Computed values

r2SCAN with semicore states run on underdense amorphous InGaZnO4 of density 5.24 g/cm³, Zn atom (bonded to 3 O at 1.80 to 2.04 Å), pristine, quenched model 6 (remark: such values missed their lab check; a learned potential made the glass; the sign means little, as η is near 1) finished: ⁶⁷Zn quadrupole coupling constant (C_Q) = -51.1 MHz